{"formula": "hydroxylated (-111) surface of monoclinic HfO2 with 2.3 terminal and 2.3 bridging OH groups per nm²", "case": "F atom (in F5Mo; bonded to Mo; one of 2 alike) of the adsorbed product of the step O-H* + MoF6 → O-MoF5* + HF, coverage 0.76 × 10¹⁴ cm⁻²", "xc": "HSE06 ΔSCF on r²SCAN+rVV10 geometries", "remark": "its lab check passed, but had no case like this; the product may have lower forms", "F 1s binding energy (referenced to the vacuum level of the adsorbate-free surface, calibrated to one measured line) [eV]": 689.79}